compound; space group; system; theory; result
Al13Ga8Li8Mg2N31SiSr8; #1; -; DFT-r2SCAN; "density 4.26 g/cm³; energy above competing phases 30 meV/atom; cohesive energy 4.65 eV/atom"
CrSe2; #12; -; DFT-r2SCAN; "shear modulus 13 GPa; Young's modulus 33 GPa"
In2O10Sr2Ta3 (001) surface; #139; -; r²SCAN+rVV10; surface energy 0.53 J/m2
Na3VSe4; P21/c; -; r²SCAN+rVV10; volume 25.3 Å³/atom
fluorite-type Al2Cu (210) surface; #225; -; DFT-r2SCAN; surface energy 1.58 J/m2
O6SnSr2Zr; #14; Cu(i) defect; r²SCAN, against HSE06's band edges; "defect's donor level, below the conduction-band bottom 1.19 eV; defect's acceptor level, above the valence-band top 4.74 eV; defect's deepest level, from the nearer band edge 2.34 eV"
CuNdZn; #62; -; DFT-r2SCAN; "shear modulus 17 GPa; Young's modulus 47 GPa"
O4PSn; #14; -; DFT-r2SCAN; "density 4.40 g/cm³; energy above competing phases -9 meV/atom; cohesive energy 5.14 eV/atom"
GeNiO3; #148; -; DFT-HSE06; volume 9.6 Å³/atom
half-Heusler FeSbTi (210) surface; -; -; DFT-r2SCAN; surface energy 1.64 J/m2
Ba20Ca20Mg19P38Si3; #8; no spin; LAK; energy of formation -1.16 eV/atom
Na3Li3Sb2; P3m1; interstitial H; the study of a defect (r²SCAN+rVV10, against HSE06's band edges); defect's formation energy in mid-gap, under the growth that favours it 0.97 eV
Bi3CsHf11; #12; -; r²SCAN+rVV10; bulk modulus 50 GPa
As3BFe21Ge4; #164; -; DFT-r2SCAN; "shear modulus 46 GPa; Young's modulus 125 GPa"
Ba3Ir2O7; #139; neutral V(O) defect, O-rich; DFT-r2SCAN; defect formation energy 3.14 eV
Li31MnO8SCl15; P4mm; -; PBE0; "density 2.14 g/cm³; energy above competing phases 32 meV/atom"